Within r2SCAN+rVV10, the reaction Y-O + NH3 → Y-NH2 + H-O of one molecule with one Y-O bond in amorphous Y2Si2O7 (at one 2.3 Å bond picked as typical, with the attacked Y bonded to 7 O, and the leaving O to 4 Y at angles of 98°, 105° and 125° to the bond, with the molecule beside it, before it reacts) (remark: a learned potential made the glass; other bonds change too) is found to have a QTAIM charge of the attacked Y center of 2.18 e, a partial charge (Bader) on the leaving O of -1.40 e, a Bader charge on the N atom of the molecule of -1.31 e and a Bader charge on the transferred H atom of 0.41 e.